Simulation summary

r²SCAN gives Zr3TiSe8 in Cmmm (+3% uniaxial strain along [010]) a calculated smallest direct gap of 0.233 eV.
r²SCAN+rVV10 gives potassium trifluoroargentate(II) in No. 221 (remark: doubtful: it includes the strain energy of another functional's geometry) a formation energy of -2.1 eV per atom.
LDA predicts that SeS in P1 (+3% biaxial strain in the (001) plane, other dimensions held) (remark: doubtful) has a hole mass (harmonic mean over directions) of 0.992 m_e.
r²SCAN predicts that WGd2O6 in No. 121 has a mean electron effective mass of 2.38 electron masses.
r²SCAN predicts that As2S2Se in No. 166 (-0.75% biaxial strain in the (0001) plane) has a mean electron effective mass of 0.18 electron masses.
PET-MAD-S 1.6 (machine-learned potential) predicts that BaSrHfS4 in Cmmm (+0.5% biaxial strain in the (001) plane) has a volume of 27 Å³ per atom.
Experiment gives SiSe2 (phase not stated) a band gap of 2.4 eV. rev-vdW-DF2 predicts that silicon diselenide in No. 14 has a calculated band gap of 2.1 eV.
PBEsol predicts that ZnMgSr4Sb4 in No. 8 (+0.75% biaxial strain in the (001) plane) has a calculated band gap of 0.5 eV.
PET-MAD-S 1.6 (machine-learned potential) predicts that Ga2CdZn3N2O4 in No. 1 (+1.5% uniaxial strain along [100]) has an energy relative to the unstrained cell of 1.698 meV/atom and a uniaxial stress, positive in tension of 3.007 GPa.
r²SCAN+D3(BJ) gives Mo3ReS6Te2 in Imm2 (+0.75% biaxial strain in the (010) plane) a volume of 20 Å³ per atom.
r²SCAN predicts that SrYCuS2Se in Cmcm has a calculated band gap of 1.5 eV.
PET-MAD-S 1.6 (machine-learned potential) gives Pb4Ge7C5 in No. 6 (at 10 GPa) a volume of 17 Å³ per atom.
TPSS predicts that Na4Si3Ge in Pmm2 has a density of states within about 0.2 eV of the Fermi level of 0.261 states/eV per atom.
r²SCAN predicts that Al3Ni3RuTi in No. 38 has a volume of 13 Å³ per atom.
PBEsol predicts that LiHTe in Pmc21 (+1.5% biaxial strain in the (100) plane) has a lattice constant a of 6.675 Å, a lattice constant b of 4.512 Å, a lattice constant c of 9.018 Å, a density of 3.315 g/cm³, a mean distance to the nearest neighbour of 2.058 Å and a shortest distance from Li to its first shell of neighbours of 2.806 Å.
r²SCAN gives Zr3Ca4O10 in No. 139 a formation energy of -3.4 eV per atom.
WC predicts that AlIn2P3 in No. 12 (+1.5% biaxial strain in the (001) plane) has a density of states within about 0.2 eV of the Fermi level of 0.320 states/eV per atom and a mean in-plane stress, positive in tension of 1.650 GPa.
r²SCAN predicts that Ni6Rh2Mn in No. 12 (remark: doubtful) has a volume of 12 Å³ per atom.
rev-vdW-DF2 predicts that PtP2O2 in R-3m has a volume of 16 Å³ per atom.
r²SCAN gives Pd12Mn3V in No. 123 a calculated band gap of 0.0 eV.
HISS gives Ni2Sr2As2N in No. 12 (+1% uniaxial strain along [001]) a calculated band gap of 0.0 eV.
rVV10 predicts that PtNbSSe3 in No. 156 has a density of states within about 0.2 eV of the Fermi level of 0.490 states/eV per atom, a shear modulus (Hill average) of 23.86 GPa, a Young's modulus (Hill average) of 60.48 GPa, an elastic constant C11 of 124.9 GPa, an elastic constant C12 of 37.53 GPa and an elastic constant C13 of 22.73 GPa.
PBEsol predicts that HgCs2F6 in No. 225 has a reflectance at 589 nm of 7.229 %, a refractive index at 589 nm of 1.730, an extinction coefficient at 589 nm of 0.076, a refractive index at 193 nm of 1.727 and an extinction coefficient at 193 nm of 0.170.
PBEsol gives Cr2VTiN4 in No. 47 (at 6 GPa) a net magnetic moment of 0.5 μB per atom.